Computed values

Task: estimate the r2SCAN+rVV10 result for one Cl2 molecule on free-standing monolayer h-BN with a ten-atom hole (two fused rings) whose 8 rim atoms each carry one H (the relaxed defect's two sides differ, and one is called the upper) (remark: r2SCAN+rVV10 missed its lab check on the few such cases measured; the molecule can also react with the sheet).
Answer: ΔE<sub>TS</sub> for permeation (vs. free gas) 0.148 eV, adsorption energy (in its physisorption well on the upper side, negative if bound) -0.293 eV, energy in the potential well inside the pore with respect to the isolated gas species 0.004 eV, barrier to pass through the sheet from its physisorption well on the upper side 0.44 eV and barrier height from the potential well within the aperture to the top of the permeation energy profile 0.145 eV

Task: estimate the rev-vdW-DF2 on r2SCAN+rVV10 geometries result for one Ne atom on free-standing pristine monolayer 1H-MoS2 (remark: r2SCAN+rVV10 missed its lab check on the few such cases measured; partly strain, at r2SCAN+rVV10's lattice constant).
Answer: ΔE<sub>TS</sub> for permeation (vs. free gas) 8.06 eV, activation barrier E<sub>a</sub> for the physisorbed species to penetrate the sheet 8.10 eV and barrier height from the potential well within the aperture to the top of the permeation energy profile 0.016 eV

Q: What does HSE06-D3(BJ) on r2SCAN+rVV10 geometries give for an isolated Ne atom on suspended pristine monolayer h-BN (remark: r2SCAN+rVV10 missed its lab check on the few such cases measured; bonds of the sheet break open; partly strain, at r2SCAN+rVV10's lattice constant)?
A: The ΔE<sub>TS</sub> for permeation (vs. free gas) is 12.42 eV and the activation barrier E<sub>a</sub> for the physisorbed species to penetrate the sheet is 12.45 eV.

Task: estimate the rev-vdW-DF2 on r2SCAN+rVV10 geometries result for one Kr atom on free-standing monolayer h-BN with a ten-atom hole (two fused rings) whose 8 rim atoms each carry one H (the relaxed defect's two sides differ, and one is called the upper) (remark: r2SCAN+rVV10 missed its lab check on the few such cases measured; partly strain, at r2SCAN+rVV10's lattice constant).
Answer: ΔE<sub>TS</sub> for permeation (vs. free gas) 0.28 eV and barrier to pass through the sheet from its physisorption well on the upper side 0.40 eV

Q: What does HSE06-D3(BJ) on r2SCAN+rVV10 geometries give for a single CH<sub>4</sub> molecule on pristine free-standing 2D SiO<sub>2</sub> (hexagonal bilayer) (remark: r2SCAN+rVV10 missed its lab check on the few such cases measured; partly strain, at r2SCAN+rVV10's lattice constant)?
A: The ΔE<sub>TS</sub> for permeation (vs. free gas) is 1.90 eV, the activation barrier E<sub>a</sub> for the physisorbed species to penetrate the sheet is 2.04 eV and the barrier height from the potential well within the aperture to the top of the permeation energy profile is 1.46 eV.

Task: estimate the RPBE-D3(0) on r2SCAN+rVV10 geometries result for one H2 molecule on free-standing monolayer 1H-MoS2 with two S vacancies, one in each face and as close as they can be (remark: r2SCAN+rVV10 missed its lab check on the few such cases measured; one such state, which may not be the lowest).
Answer: energy relative to the free gas (dissociated and chemisorbed) -0.52 eV

Task: estimate the RPBE-D3(0) on r2SCAN+rVV10 geometries result for one Ar atom on free-standing graphene with a divacancy whose 4 rim atoms are replaced by N (remark: r2SCAN+rVV10 missed its lab check on the few such cases measured; partly strain, at r2SCAN+rVV10's lattice constant).
Answer: ΔE<sub>TS</sub> for permeation (vs. free gas) 6.28 eV and activation barrier E<sub>a</sub> for the physisorbed species to penetrate the sheet 6.38 eV

Task: estimate the HSE06-D3(BJ) on r2SCAN+rVV10 geometries result for one He atom on free-standing monolayer h-BN with a four-atom hole (one N and its three neighbours) whose 6 rim atoms each carry one H (remark: r2SCAN+rVV10 missed its lab check on the few such cases measured; partly strain, at r2SCAN+rVV10's lattice constant).
Answer: ΔE<sub>TS</sub> for permeation (vs. free gas) 0.237 eV and activation barrier E<sub>a</sub> for the physisorbed species to penetrate the sheet 0.265 eV

Task: estimate the r2SCAN+rVV10 result for a single H<sub>2</sub>S molecule on suspended graphene with one H-terminated nanopore (one six-atom ring missing, one H on each of 6 rim atoms) (remark: r2SCAN+rVV10 missed its lab check on the few such cases measured).
Answer: ΔE<sub>TS</sub> for permeation (vs. free gas) 2.92 eV, ΔE<sub>ads</sub> in the physisorption well (negative when bound) -0.320 eV and activation barrier E<sub>a</sub> for the physisorbed species to penetrate the sheet 3.24 eV

Q: What does rev-vdW-DF2 on r2SCAN+rVV10 geometries give for one Ar atom on free-standing pristine monolayer InSe (remark: r2SCAN+rVV10 missed its lab check on the few such cases measured; partly strain, at r2SCAN+rVV10's lattice constant)?
A: The ΔE<sub>TS</sub> for permeation (vs. free gas) is 4.78 eV, the activation barrier E<sub>a</sub> for the physisorbed species to penetrate the sheet is 4.86 eV and the barrier height from the potential well within the aperture to the top of the permeation energy profile is 2.55 eV.

Task: estimate the r2SCAN+rVV10 result for one Ar atom on free-standing monolayer h-BN with a four-atom hole (one N and its three neighbours) whose 6 rim atoms are replaced by O (remark: r2SCAN+rVV10 missed its lab check on the few such cases measured).
Answer: ΔE<sub>TS</sub> for permeation (vs. free gas) 1.28 eV, ΔE<sub>ads</sub> in the physisorption well (negative when bound) -0.132 eV and activation barrier E<sub>a</sub> for the physisorbed species to penetrate the sheet 1.41 eV

Q: What does HSE06-D3(BJ) on r2SCAN+rVV10 geometries give for one HF molecule on free-standing monolayer 1H-WS2 with two S vacancies, one in each face and as close as they can be (remark: r2SCAN+rVV10 missed its lab check on the few such cases measured; one such state, which may not be the lowest)?
A: The energy relative to the free gas (dissociated and chemisorbed) is -0.70 eV.

Q: What does rev-vdW-DF2 on r2SCAN+rVV10 geometries give for one Ne atom on free-standing graphene with a divacancy whose 4 rim atoms are replaced by O (remark: r2SCAN+rVV10 missed its lab check on the few such cases measured; partly strain, at r2SCAN+rVV10's lattice constant)?
A: The ΔE<sub>TS</sub> for permeation (vs. free gas) is 2.69 eV and the activation barrier E<sub>a</sub> for the physisorbed species to penetrate the sheet is 2.73 eV.